[GGA-PBEsol] NaBaLaWO6 (space group No. 216): volume = 15.5 Å³ per atom